Q: What does HSEsol give for a neutral Sr monovacancy (site 2 of 2) in Ti2ScSr3O9 (P-3m1, No. 164) (30-atom cell)?
A: The density of electronic states g(E) within roughly 0.4 eV on either side of the Fermi level is 0.416 states/eV per atom.

Q: What does vdW-DF2 give for ZnY3 (P4/mmm, No. 123)?
A: The density of electronic states g(E) within roughly 0.4 eV on either side of the Fermi level is 1.323 states/eV per atom.

Task: estimate the PBEsol+U result for Heusler InPd2Dy (remark: doubtful: the run may have ended in a false, metastable or unconverged electronic or spin state).
Answer: density of electronic states g(E) within roughly 0.4 eV on either side of the Fermi level 1.344 states/eV per atom, spin polarization near the Fermi level -60.70 % and maximum local spin moment 4.381 Bohr magnetons

Q: What does DFT-HSE06 give for neutral antisite Fe on the Mn sublattice (site 2 of 2) in Ni12FeMn3 (Cmmm, No. 65) (32-atom cell)?
A: The density of electronic states g(E) within roughly 0.4 eV on either side of the Fermi level is 0.189 states/eV per atom, the spin polarization near the Fermi level is 2.23 %, the M_tot per cell is 45.91 Bohr magnetons and the maximum local spin moment is 3.906 Bohr magnetons.

Q: What does DFT-HSE06 give for a neutral Au vacancy (next to 4 Al, 6 Au, 1 Mg and 3 Sc) in MgScAu4Al2 (R-3m) (32-atom cell)?
A: The density of electronic states g(E) within roughly 0.4 eV on either side of the Fermi level is 0.308 states/eV per atom.

Q: What does DFT-PBEsol give for neutral antisite Al on the Ag sublattice (5-fold site) in Al4Ag3MgCa2 (P-4m2, No. 115) (30-atom cell)?
A: The density of electronic states g(E) within roughly 0.4 eV on either side of the Fermi level is 0.462 states/eV per atom.

Task: estimate the GFN1-xTB (tight binding) result for Zr2S (P63/mmc).
Answer: density of electronic states g(E) within roughly 0.4 eV on either side of the Fermi level 4.085 states/eV per atom

Q: What does DFT-PBEsol give for Fe on the Co site (next to 9 Co and 3 Ru) in Ni3Co5Ru2 (P3m1, No. 156) (20% Fe)?
A: The density of electronic states g(E) within roughly 0.4 eV on either side of the Fermi level is 1.238 states/eV per atom, the spin polarization near the Fermi level is -25.67 % and the maximum local spin moment is 1.755 Bohr magnetons.

Task: estimate the optB88-vdW result for a neutral Sn monovacancy in PtSnSSe3 (P3m1, No. 156) (24-atom cell).
Answer: density of electronic states g(E) within roughly 0.4 eV on either side of the Fermi level 0.523 states/eV per atom

Task: estimate the DFT-r2SCAN result for Ba4BiTeO (P21/m).
Answer: density of electronic states g(E) within roughly 0.4 eV on either side of the Fermi level 0.673 states/eV per atom

Task: estimate the r2SCAN-L result for W substituting for Si in Nb5Si3 (P63/mcm) (8.33% W).
Answer: density of electronic states g(E) within roughly 0.4 eV on either side of the Fermi level 0.664 states/eV per atom

Q: What does rev-vdW-DF2 give for a neutral Mg monovacancy (next to 10 Mg and 2 Nb) in CuNbMg14 (P-6m2, No. 187) (48-atom cell)?
A: The density of electronic states g(E) within roughly 0.4 eV on either side of the Fermi level is 0.443 states/eV per atom.